Computed values

Compound, Space group, Case, Method, Remark, γ_surf [J m-2]
Re3MnGa2Al2Si4, P4mm, "(100) slab, no spin", r²SCAN, may be polar, 2.18
Li4MoO5, P-1, (21-1) slab, r²SCAN+U, -, 0.67
In14AlSb3As12, P1, (23-1) slab, r²SCAN, -, 0.55
BiSe, R-3m, (0001) slab, r²SCAN+D4, -, 0.16